First-principles data

Task: estimate the r²SCAN result for Sn₂Re₂AsS₇ (No. 156) (closely spaced impurity pair) (remark: doubtful: it includes the strain energy of another functional's geometry).
Answer: interaction energy of the pair (negative for attraction) 0.148 eV

Q: What does GGA-PBE give for Ga8SbAs7 (Fmm2) (close pair)?
A: The interaction energy of the pair (negative for attraction) is -0.038 eV.

Task: estimate the r²SCAN result for B₁₁SiAs₂ (No. 8) (middle pair) (remark: doubtful: the reference from which the result counts may be unsound).
Answer: interaction energy of the pair (negative for attraction) 1.084 eV

Task: estimate the PBE+D3(BJ) result for In₅SiGa₂Te₂Se₆ (No. 8) (middle pair) (remark: doubtful: the cell, or its vacuum, may be too small for this result).
Answer: interaction energy of the pair (negative for attraction) -0.143 eV

Task: estimate the TPSS result for Ru₇Au (No. 12) (closely spaced impurity pair) (remark: doubtful: it includes the strain energy of another functional's geometry).
Answer: interaction energy of the pair (negative for attraction) -0.290 eV

Task: estimate the r²SCAN result for Na4Li2MnBrCl7 (P42/mmc) (middle pair) (remark: doubtful: it includes the strain energy of another functional's geometry).
Answer: interaction energy of the pair (negative for attraction) -0.012 eV

Task: estimate the DFT-LDA result for InGa₇As₇Se (No. 1) (dopants on mutually distant sites) (remark: doubtful: it includes the strain energy of another functional's geometry).
Answer: interaction energy of the pair (negative for attraction) 0.117 eV

Q: What does GGA-PBEsol give for Sb₂Se₂₅ (No. 5) (middle pair)?
A: The interaction energy of the pair (negative for attraction) is -0.086 eV.

Task: estimate the GGA-PBE result for Sn2Pt2SbS7 (P3m1) (far pair) (remark: doubtful: it includes the strain energy of another functional's geometry).
Answer: interaction energy of the pair (negative for attraction) 0.564 eV

Task: estimate the PBE+D3(BJ) result for Hf₄S₅ClSe₂ (No. 8) (closely spaced impurity pair).
Answer: interaction energy of the pair (negative for attraction) 0.011 eV

Q: What does DFT-LDA give for CoRu₇Ge₄Si₄ (No. 1) (dopants on mutually distant sites) (remark: doubtful: it includes the strain energy of another functional's geometry)?
A: The interaction energy of the pair (negative for attraction) is -0.063 eV.

Q: What does rVV10 give for Al₂B₁₂CN₁₃ (No. 1) (closely spaced impurity pair) (remark: doubtful: the reference from which the result counts may be unsound)?
A: The interaction energy of the pair (negative for attraction) is -1.126 eV.

Task: estimate the optB88-vdW result for Y₇TiN₈ (No. 42) (closely spaced impurity pair) (remark: doubtful: it includes the strain energy of another functional's geometry).
Answer: interaction energy of the pair (negative for attraction) 0.040 eV

Task: estimate the r²SCAN result for Cd₉TeSe₈ (No. 8) (middle pair).
Answer: interaction energy of the pair (negative for attraction) -0.036 eV

Q: What does DFT-LDA give for B2Si13Sn15 (Cm) (close pair) (remark: doubtful: it includes the strain energy of another functional's geometry)?
A: The interaction energy of the pair (negative for attraction) is 0.282 eV.

Task: estimate the GFN1-xTB (tight binding) result for Ga₇HgAs₈ (No. 8) (closely spaced impurity pair).
Answer: interaction energy of the pair (negative for attraction) 0.314 eV